Simulation summary

With a constant relaxation time in r2SCAN with spin-orbit coupling, we obtain for AuBiCa (space group No. 216) (temperature: 300) a thermopower of the undoped material at 300 K of -33 uV/K. Calculations on Hg2SeS (space group P-4m2) with a constant relaxation time in r2SCAN with spin-orbit coupling yield a thermopower of the undoped material at 300 K of -50 uV/K and a constant-relaxation-time thermoelectric power for 10²⁰ holes/cm³ at 300 K of 158 uV/K. With a constant relaxation time in PBEsol with spin-orbit coupling, we obtain for Bi₂Cd₂LiRb (space group No. 164) (temperature: 300) a thermopower of the undoped material at 300 K of -55 uV/K. With a constant relaxation time in LDA with spin-orbit coupling, we obtain for Sb₄SeTe₂ (space group No. 166) (temperature: 300) a thermopower of the undoped material at 300 K of 10 uV/K. Calculations on LiTb3SnTe3 (space group Pm-3m) (temperature: 300) with a constant relaxation time in r2SCAN with spin-orbit coupling yield a thermopower of the undoped material at 300 K of -7 uV/K.